Computed values

compound	system	method	remark	result
reactant complex of the gas-phase protolysis Al(N(CH3)2)3 + HCOOH → Al(N(CH3)2)2(HCOO) + HN(CH3)2	S = 0	ωB97X-D3(BJ)	-	H–N distance (bond formed in the reaction) 2.70 Å; H-N Mayer bond order (bond formed by the reaction) 0.00
activated complex in the gas-phase reaction between C6H5NH2 and Si(OCH3)(OSiH3)3 yielding Si(OH)(OSiH3)3 and C6H5NHCH3	singlet path; second reactant: a molecular model of a methoxy group; surface modeled: silica	ωB97X-D3(BJ)	-	breaking H–N bond length 1.02 Å; Mayer bond order of the breaking H–N bond 0.91; breaking C–O bond length 2.09 Å; Mayer bond order of the breaking C–O bond 0.33; H···O separation in the nascent bond 1.74 Å; Mayer's bond order for the nascent hydrogen-oxygen bond 0.07
gas-phase reaction HfCpCl3 + cyclo[NHSiH2NHSiH2] → Hf(cyclo[NSiH2NHSiH2])Cl3 + CpH	second reactant: a molecular model of a silazane ring of two Si; surface modeled: silicon nitride	ωB97X-D3(BJ)	a structure keeps a stray imaginary mode	length of the hydrogen–nitrogen bond that reacts in the second reactant 1.00 Å; H–N Mayer bond order in the second reactant (reacting bond) 0.96
gas-phase addition of NH3 to OsO4 to form OsO2(NH2O)(OH)	-	ωB97X-D3(BJ)	-	d(H–N) of the broken bond in the product 3.53 Å; MBO of the broken H–N bond in the product 0.00; distance between the newly bonded H and O atoms in the product 0.97 Å; Mayer bond order of the product's new hydrogen–oxygen bond 0.95; distance between the newly bonded N and O atoms in the product 1.42 Å; Mayer bond order of the product's new nitrogen–oxygen bond 0.98
gas-phase reaction CH3CH2SH + Si(NH2)(OSiH3)3 → NH3 + Si(OSiH3)3(SCH2CH3)	second reactant: a molecular model of an amino group on oxide; surface modeled: silicon oxynitride	ωB97X-D3(BJ)	-	new H–N bond length in the first product 1.01 Å; Mayer bond order (MBO) of the newly formed H–N bond in the first product 1.00; newly formed Si–S bond distance in product 2 2.11 Å; second-product Mayer bond order for the newly created Si–S bond 1.16; q_Hirshfeld(Si) at the reaction site in the second product 0.52 e
transition state of the gas-phase silylation Nb(N(CH3)2)5 + SiH4 → Nb(N(CH3)2)4(SiH3) + HN(CH3)2	singlet pathway	ωB97X-D3(BJ)	-	H···N separation in the nascent bond 1.40 Å; Mayer's bond order for the nascent hydrogen-nitrogen bond 0.28
the gas-phase reaction NH3 + SiH(NH2)3 → H2 + Si(NH2)4	second reactant: a molecular model of a hydride on nitride; surface modeled: silicon nitride	ωB97X-D3(BJ)	-	bond length r(H–N) (reactant 1, reacting bond) 1.01 Å; Mayer bond order (MBO) of the reactive H–N bond in the first reactant 1.00; length of the silicon–hydrogen bond that reacts in the second reactant 1.49 Å; Si–H Mayer bond order in the second reactant (reacting bond) 0.95; Hirshfeld (stockholder) charge of silicon in the second reactant 0.42 e
product complex of the gas-phase protolysis Cu(Me-amd) + HCl → CuCl + HMe-amd	singlet; HMe-amd: N,N'-dimethylacetamidine, Me-amd: N,N'-dimethylacetamidinate	ωB97X-D3(BJ)	-	H–N distance (bond formed in the reaction) 1.00 Å; H-N Mayer bond order (bond formed by the reaction) 0.98